r2SCAN meta-GGA gives Rb3C6F2 in P-3m1, No. 164 a least plasma energy over polarisations of 0.59 eV, a ratio of the second-greatest to the greatest of the three principal plasma energies of 1, a share of sunlight that a flat surface absorbs of 52 %, a transmittance of daylight through a film 10 nm thick of 97 %, a plasmonic quality −ε1/ε2 at 633 nm of 0.98 and a reflectance at 633 nm of 56 %.